Crystal  Space group  Method  Result
Ra2Pd2Ag  Immm  anisotropic Eliashberg theory in PBEsol  superconducting critical temperature T_c (anisotropic Migdal–Eliashberg) 0.0 K
hexagonal AcGa2  P6/mmm  r2SCAN  volume 26.1 Å³/atom
Cs2CaSiTe4  I-42m  DD-r²SCANH with spin-orbit coupling  excess of the smallest direct bandgap over the fundamental bandgap at the DD-r2SCANH level 0.19 eV
orthorhombic Na3PoTe2  Cmcm  r²SCAN+rVV10  width of the transparency window above the lowest plasmon 0.74 eV; spectral width of the hyperbolic region 2.91 eV; C* 1; lightness L* 70; a* (redness/greenness) 0.00; CIE b* -1